First-principles data

Task: estimate the RPBE result for Pd diffusion along the coincidence interface of Cu(111) with N-terminated WC-type TaN(0001) (matched at 4:3 surface cells, rotated by 30°, TaN strained by -0.6% and -0.6%) (remark: the same calculation in r2SCAN missed its lab check; an idealized interface).
Answer: Em(Pd_Cu–V_Cu) along [-101] 0.84 eV and Em(Pd_Cu–V_Cu) along [1-21] 0.84 eV

Q: What does r²SCAN with HSE06 band edges give for Er_Ta in Aurivillius-phase SBT [Cmc21, #36] (Δμi = 0 for all elements, relative to the elemental phases) (remark: the guest's 4f shell is frozen; not checked against measurements)?
A: The E_form (EF at midgap) is 2.05 eV and the most stable charge state with the Fermi level at midgap is -2 e.

Task: estimate the harmonic transition-state theory on r²SCAN+rVV10//rev-vdW-DF2 result for the reaction IrCp(CO)2* + O* → Ir(CO)2* + cyclo[CH(O)CHCHCHCH]* on Ir(211) precovered with 7.7 O per nm² (A = 1.82 nm²) (remark: the same calculation in rev-vdW-DF2 missed its lab check on clean surfaces' barriers; an adsorbed state may be short-lived; a lower path, on which other bonds change too, may exist; only an estimate, as no saddle converged; may be too fast, as any rise to the separated fragments isn't counted).
Answer: log10(kf/s⁻¹) at 200 °C, per site at unit coverages -13.4, log10(kf/s⁻¹) at 300 °C, per site at unit coverages -8.7 and log10(kf/s⁻¹) at 400 °C, per site at unit coverages -5.4

Q: What does LAK on r²SCAN geometries give for an O atom (bonded to 2 In and 1 Zn at 1.99 to 2.09 Å) in In-Ga-Zn oxide (amorphous, 5:1:6 metal atomic ratio) (no defects, quench #6) (remark: such values missed their lab check; a learned potential made the glass)?
A: The ¹⁷O QCC (C_Q) is 3.77 MHz.

Q: What does PBEsol on rescaled r²SCAN geometries give for a freestanding nanowire (growth direction [001], diameter 1.28 nm) of titanium disilicide (TiSi2) [Fddd, #70] (a shortest and c longest, Ti26Si52 per period, 78 atoms in total) (remark: partly reconstructed from the ideal cut; functionals differ widely on its moments)?
A: The max. site magnetic moment is 0.10 μB, the minimum atomic magnetic moment m_min (negative when opposite to the largest moment) is -0.02 μB and the sum of local magnetic moments per 78-atom cell is 0.08 μB.

Q: What does r²SCAN+rVV10 give for a polar Pca2_1 Hf0.5Zr0.5O2(001) slab between the N faces of two TiN(111) electrodes shorted together (8 cation planes thick, ordered alloy, rock-salt TiN strained to fit the film, abrupt single-domain model, polarization counted from cubic fluorite, with 1/2 H added for each outermost cation at its top interface, polarized away from the top interface, at the interface that the polarization points away from) (remark: not checked against measurements; an electrode reconstructed; the film reconstructed here)?
A: The greatest out-of-plane protrusion of the film's O atoms past its interfacial cation layer is 1.33 Å.

Task: estimate the HISS result for a Si dangling bond with three N back-bonds where Sb replaces the Si, near the Si3N4/GaN interface on the polar faces (depth 1.0 Å in a-Si3N4 from interface 2 with the N face (000-1) of GaN) (remark: one site in one model; not checked against measurements).
Answer: passivation reaction energy (negative if exothermic) exchanging atoms with rhombohedral Sb and Si (Fermi level at mid-gap of GaN) 2.39 eV

Task: estimate the transition-state theory with Eckart tunneling on ωB97M-V//ωB97X-D3(BJ) result for the metathesis reaction RuCl4 + SiH2I2 → RuCl3I + SiH2ClI in the gas phase (remark: not checked against measurements; a ground state's spin is unsure; part of the path wasn't followed, so the barrier may be higher).
Answer: decadic logarithm of the fraction of reactive collisions in the infinite-pressure limit at 100 °C -15.4, decadic logarithm of the fraction of reactive collisions in the infinite-pressure limit at 200 °C -13.3, decadic logarithm of the fraction of reactive collisions in the infinite-pressure limit at 300 °C -11.9 and decadic logarithm of the fraction of reactive collisions in the infinite-pressure limit at 400 °C -10.9

Task: estimate the r²SCAN+rVV10//rev-vdW-DF2 result for the surface reaction TaCl5_ad → TaCl4_ad + Cl_ad on Al-terminated Al3Ta(110) in the presence of 4.3 coadsorbed I per nm² (A = 1.4 nm²) (remark: the same calculation in rev-vdW-DF2 missed its lab check on clean surfaces' barriers).
Answer: Ea from the adsorbed reactant 0.58 eV

Task: estimate the r2SCAN meta-GGA result for vanadium at an interstitial site in Ta2AlC [P63/mmc, #194].
Answer: atomic magnetic moment of vanadium 0 μB, relaxation volume 12.0 Å3, minimum V-Al distance 2.31 Å and minimum V-Ta distance 2.64 Å

Task: estimate the HISS result for substitutional C on an O site with added F near the amorphous SiO2/amorphous InGaZnO4 interface (at a depth of 1.7 Å in amorphous InGaZnO4 from interface 1) (remark: one site in one model; includes a wider rearrangement of the stack; the passivant doesn't stay bonded at the defect; an unsure charge correction; not checked against measurements).
Answer: E_bind of F (isolated-atom reference, positive = stable against loss of the atom), same charge +3 with and without the atom 5.43 eV

Q: What does rev-vdW-DF2 on r²SCAN+rVV10 geometries give for one N2 molecule in amorphous-phase La2Si2O7 (bottleneck of one cell, d(center–nearest atom) = 1.68 Å in the unperturbed host, guest–host d_min = 2.44 Å for N···O) (remark: not checked against measurements; a learned potential made the glass; bonds of the glass change; what the saddle joins is unconfirmed; the barrier is only a lower bound for its path; one of the path's saddles is unconfirmed, so the barrier may be too low)?
A: The energy barrier for permeation from the gas phase to the highest saddle point on the most favourable path through the glass is 2.32 eV and the Ea for diffusion (highest transition state on the easiest route through the glass vs. the most stable site) is 1.84 eV.

Q: What does rev-vdW-DF2 + harmonic transition-state theory give for F penetration into W(100) (1.2 × 10¹⁴ F atoms/cm², from the preferred adsorption site to the preferred site up to 2.15 Å below the surface) (remark: not checked against measurements)?
A: The log₁₀[k(200 °C)/s⁻¹] is -59.9, the log₁₀[k(300 °C)/s⁻¹] is -47.4 and the log₁₀[k(400 °C)/s⁻¹] is -38.6.

Task: estimate the PBEsol ΔSCF on r²SCAN+rVV10 geometries result for an N atom (bonded to 2 C and Hf; one of 2 alike) of intact adsorbed HfCp(NMe2)3 on ZnO(0001) (wurtzite, hydroxylated, 5.6 bridging OH/nm²) (at a coverage of 0.92/nm²) (remark: its lab check passed, but had no case like this; the slab has an unscreened polarization field; partly dissociated, with a bond stretched by over 18%; the slab's own field lowers the top's lines by roughly 0.2 eV against the substrate's; a bond of the surface opens).
Answer: EB(N 1s) (adsorbate-free surface E_vac = 0, calibrated to one experimental line) 400.24 eV

Q: What does r2SCAN meta-GGA give for N on S's site next to N on S's site in 2H-WS2 [P63/mmc] (2H polytype, at the measured lattice, charge 0, Cs symmetry, atom: one of the defect's two N, with 3 W as neighbours)?
A: The highest local vibrational mode (LVM) frequency with only this atom allowed to move is 599 1/cm, the Einstein-oscillator wavenumber ν̃_E for one atom vibrating along its second-stiffest axis in an otherwise rigid lattice is 587 1/cm and the Einstein wavenumber along the softest principal axis (all other atoms fixed) is 564 1/cm.

Q: What does r²SCAN+rVV10 give for a gain peak (mostly the bend of OH bonded to Si) in the infrared difference spectrum (after less before, reacting groups only, field normal to the surface, 20 cm-1 line width) of the step O-H* + SiMe3(NEt2) → O-SiMe2(NEt2)* + CH4 on OH-terminated amorphous SiO2 (4.1 OH nm⁻²) (simulation cell of 1.5 nm²) (remark: not checked against measurements; one small patch, and a learned potential made the glass; the product may have lower forms)?
A: The IR intensity gain per cell, expressed as a single line of equal peak height is 33 km/mol.

Task: estimate the r2SCAN meta-GGA result for BTO (BaTiO3) [P4mm, #99] (tetragonal perovskite, sheared along [101] on the (010) plane, otherwise stress-free) (remark: in r2SCAN the structure is unstable, or nearly so, even before it's strained; the structure may change to another form before the highest stress).
Answer: stored elastic energy under 31.5% shear deformation 205.2 meV/atom, stored elastic energy under 35% shear deformation 235.4 meV/atom and stored elastic energy under 35.9% shear deformation 243.2 meV/atom

Q: What does PBEsol on r²SCAN geometries give for Be in solid solution in niobium trialuminide (NbAl3) [I4/mmm, #139] (element-rich limits at μi = μi(pure element) or where a vacancy formation energy reaches zero, other compounds neglected) (remark: the same calculation in r2SCAN missed its lab check)?
A: The equilibrium activation energy Q for diffusion via Al vacancies in the Nb-rich limit, measured from its lowest-energy site is 3.01 eV and the Al-rich equilibrium activation enthalpy of diffusion via V_Al, with its most stable site as the zero of energy is 3.58 eV.

Task: estimate the PBEsol on HSE06 geometries result for Ag on Ti's site in tetragonal SrTiO3 [I4/mcm] (charge 0, spin 1/2, about C1 symmetry, nucleus: O with 1 Ag at 1.97 Å, 1 Ti at 2.03 Å and 3 Sr at 2.60 to 2.77 Å, 1.97 Å from the atom with the most spin) (remark: this charge is never the stable one; some of the distortion may be the host's own).
Answer: isotropic ¹⁷O HFCC -13.5 MHz, anisotropic ¹⁷O hyperfine coupling constant b (A∥ = a + 2b) -6.65 MHz, ¹⁷O quadrupole coupling constant -8.55 MHz and integrated spin magnetization in the atom's Voronoi volume 0.039 electrons

Q: What does PBEsol on HSE06 geometries give for interstitial H (charge -1; 2.7 Å into the GaN from the interface at the Ga face (0001) of GaN; nearest its centre are H at 0.0 Å, Ga at 1.8 Å and Ga at 1.9 Å) in a stack of Al2O3 on GaN(0001) (remark: atoms' shifts narrowly missed their lab check; one small model of the interface; the glass has partly ordered)?
A: The defect-induced N 1s BE shift without final-state effects (mean of 2 atoms 2.4 Å from the defect center, higher signed value of the 2 site types there) is -0.66 eV, the initial-state Ga 2p BE with the defect minus that without it, for one atom 2.4 Å from the defect center is -0.34 eV, the initial-state Ga 2p BE with the defect minus that without it, for one atom 2.5 Å from the defect center is -0.35 eV, the initial-state Ga 2p BE with the defect minus that without it, for one atom 2.6 Å from the defect center is -0.35 eV, the initial-state Ga 2p BE with the defect minus that without it, for one atom 3.7 Å from the defect center is -0.41 eV and the mean initial-state Ga 2p core-level shift (CLS) in binding energy due to the defect for 2 atoms at 3.8 Å from its centre is -0.38 eV.

Task: estimate the DFT (PBEsol) result for the band of the Si-Ge stretch of GeH3 bonded to Si (mixed with the motion of the slab's own bonds; one mode per cell) at the reacting site after the step GeH4(g) → GeH3* + H* (at the two atoms of one dimer (bare Si and bare Si)) on clean Si(001)-2×1 (2.4 nm² cell) (remark: the product may have lower forms).
Answer: average bond length for the stretching mode 2.386 Å

Task: estimate the PBEsol ΔSCF on r²SCAN geometries result for the Ge_Si–N_C complex in 4H-silicon carbide (4H polytype, charge +1, on the Si site with 4 C at 1.89 to 1.90 Å and the C site with 4 Si at 1.88 to 1.90 Å, atom: N with 3 Si at 1.88 to 1.89 Å and 1 Ge at 2.03 Å, part of the defect) (remark: such values missed their lab check).
Answer: N 1s XPS chemical shift vs. N on the C site (q = +1) -0.12 eV

Q: What does LC-ωPBE-D3(BJ)/SMD//B3LYP-D4 with no outer waters give for the aqueous conversion of [Cu(C6H5O3)(H2O)4]⁺ (octahedral, doublet, ligand bound by 1 carbonyl O and 1 phenolic O) to [Cu(C6H5O3)(H2O)3]⁺ (square pyramidal, doublet, ligand bound by 1 carbonyl O and 1 phenolic O) (balanced by liquid water; ligand, in any protonation state: maltolate) (remark: not checked against measurements)?
A: The standard Gibbs free energy change at 25 °C is -8.9 kJ mol⁻¹.

Task: estimate the PBEsol ΔSCF on HSE06 geometries result for a Ga atom (bonded to 4 O at 1.80 to 1.90 Å; 2.4 Å from the defect's centre; 6.8 Å into the amorphous InGaZnO4 from the interface) at an O vacancy with added 2 H (charge +4; 5.5 Å into the amorphous InGaZnO4 from the interface) in a stack of amorphous HfO2/amorphous InGaZnO4 heterostructure (remark: atoms' shifts narrowly missed their lab check; one small model of the interface; includes a wider rearrangement of the stack; atoms move off their sites; the passivant doesn't stay bonded at the defect).
Answer: Ga 2p BE shift (reference: mean peak position inside the amorphous InGaZnO4, defect absent) 0.73 eV, initial-state term of the Ga 2p XPS chemical shift, measured from the mean peak position within the amorphous InGaZnO4 layer of the model without the defect 0.70 eV and final-state contribution to the Ga 2p core-level shift relative to the mean line inside defect-free amorphous InGaZnO4 0.03 eV